[ωB97M-V/C-PCM//B3LYP-D4] Sn-N bond breaking at the oxidized surface of tin nitride (modeled by the cluster SnF3-NHSn(OH)3) by an aqueous F⁻ etchant, 3 further explicit waters, etchant at 1 mol/L, a path on which the metal first binds the new group (remark: this method missed its lab check; a lower path may exist; the metal has fewer neighbors than in many solids, so may react far more easily than its film; the metal may hold too few waters; ωB97M-V's barriers on metals are below measured ones; forms with a further bridge, which can be much lower, were left out): Gibbs free energy barrier at 25 °C (largest rise from the reactants or any preceding minimum) = 105.6 kJ/mol, log10 of the reaction rate per bond in 1/s from the Eyring equation at 25 °C with 1 M etchant = -5.7